Calculated properties

We ran TASK on the (001) surface of Rb2TcBr2I4 [C2/m, no. 12] (6.3 Å film) (remark: doubtful: a label or description may not fit the structure that was computed) and found that its workfunction is 5.21 eV.
We ran AM05 on a neutral Te vacancy in Cd4Se3Te [P-4m2] (32-atom cell, from the pure elements) (remark: doubtful: it includes the strain energy of another functional's geometry) and found that its E_f is 2.71 eV.